Crystal	Symmetry	System	Functional	Maximum dynamically screened moment of a d shell in the paramagnetic state [μB]	max. d-shell μ_inst [μB]	Quasiparticle mass enhancement
FeCo3Ga4	P4/mmm	-	PBEsol+DMFT	1.576	2.186	3.024
MoGeO2	C2/m, no. 12	-2% biaxial strain in the (010) plane	PBEsol+DMFT	0.111	1.627	1.119
HfTiSi	P4/nmm, no. 129	-	PBEsol+DMFT	0.276	1.654	1.224
V2AlC MAX phase	P63/mmc	-	PBEsol+DMFT	0.136	1.792	1.214